First-principles data

According to r2SCAN, the (110) tetragonal HgZnO2 surface in I-42d (8.8 Å film) has an electron affinity of 4.77 eV.

According to HSE06, the (100) tetragonal CsNaPo surface in P4/nmm (10.7 Å film) has an electron affinity of 1.91 eV.

According to r2SCAN, the (010) monoclinic Cu2ZnSiO4 surface in C2/m (4.2 Å film) has an electron affinity of 4.27 eV.

At the r2SCAN level, the (010) surface of Al3BNP3 in Cm (8.7 Å film) shows an electron affinity of 4.32 eV.

According to SOGGA, the (10-11) trigonal PbMn2Cl6 surface in P-31m (12.4 Å film) has an electron affinity of 4.15 eV.

According to r2SCAN, the (110) tetragonal SrHN surface in I4mm (7.9 Å film) has an electron affinity of 1.07 eV.

At the LDA level, the (010) surface of Sc2BiSbO8 in Cmmm (10.4 Å film) shows an electron affinity of 7.04 eV.

According to N12-SX, the (110) orthorhombic MgVO3 surface in Cmcm (14.0 Å film) has an electron affinity of 2.14 eV.

At the N12 level, the (100) orthorhombic Pb2SnSSe2 surface in Imm2 (6.3 Å film) shows an electron affinity of 3.87 eV.

According to HSE06, the (100) monoclinic NaAgF2 surface in C2/m (13.6 Å film) has an electron affinity of 3.23 eV.

At the HSE06 level, the (100) orthorhombic Hg3STe2 surface in Imm2 (8.9 Å film) shows an electron affinity of 4.17 eV.

At the r2SCAN level, the (100) surface of Cs3AgF4 in Immm (10.1 Å film) shows an electron affinity of 1.25 eV.

According to HISS, a sheet of Ga2TeSe has an electron affinity of 3.66 eV.

At the HSE06 level, the (110) surface of InAlP2 in I-42d (8.0 Å film) shows an electron affinity of 3.82 eV.

At the HISS+SOC level, the (100) tetragonal ScTe4 surface in P4/mcc (12.6 Å film) shows an electron affinity of 4.68 eV.

According to HSE03, a free-standing 2D crystal of monoclinic HfZrS2Se2 in C2/m (2 layers) has an electron affinity of 5.09 eV.

According to HISS, the (100) tetragonal Cd3SnSe4 surface in I-42m (9.4 Å film) has an electron affinity of 5.19 eV.

According to HSE06, the (10-10) trigonal Li2TeF6 surface in P-31m (13.1 Å film) has an electron affinity of 1.77 eV.

According to r2SCAN+rVV10, a free-standing 2D crystal of monoclinic Bi2SSeI2 in Pm (3 layers) (remark: doubtful) has an electron affinity of 4.47 eV.

According to HSE06, the (110) orthorhombic cadmium diarsenide surface in Pna21 (9.9 Å film) has an electron affinity of 3.32 eV.

At the vdW-DF-cx level, the (100) orthorhombic yttrium indium oxide surface (8.7 Å film) shows an electron affinity of 4.06 eV.

At the TASK level, the (100) monoclinic BaAg2SiSe2Te2 surface in C2 (7.3 Å film) shows an electron affinity of 2.78 eV.

At the v2-sregTM level, the (100) tetragonal Cs2YbCl4 surface in I4/mmm (5.3 Å film) (remark: 4f levels left out) shows an electron affinity of 1.20 eV.

At the EV93 level, the (001) pyroxene-type iron metagermanate surface (10.0 Å film) shows an electron affinity of 3.82 eV.

At the HISS level, substitutional germanium on the arsenic site (GeAs) (site 2 of 2) in a sheet of arsenic trioxide (1 in 8) (remark: doubtful) shows an electron affinity of 4.09 eV.

At the rVV10 level, a free-standing 2D crystal of monoclinic TeSe2 in C2/m (4 layers) shows an electron affinity of 4.62 eV.

At the vdW-DF3-opt1 level, the (110) monoclinic La2NSeF surface in C2/m (11.4 Å film) shows an electron affinity of 2.72 eV.

According to LDA, a free-standing 2D crystal of Ca2MnBr6 has an electron affinity of 4.72 eV.

According to HSE06, the (110) tetragonal Ti2FePtSb2 surface in I-42d (6.4 Å film) has an electron affinity of 3.97 eV.

According to r2SCAN+D3(BJ), the (100) orthorhombic SnSi4C2Ge3 surface in Imm2 (7.0 Å film) has an electron affinity of 4.56 eV.

According to WC, a (11-20)-cut slab of KIrS2 (about 11 Å thick (on the ordered crystal's own axes), with Cs for the outermost K) has an electron affinity of 2.18 eV.

At the HSE06 level, Al substituting for Ge in a sheet of GeO (25% Al) (remark: doubtful) shows an electron affinity of 2.89 eV.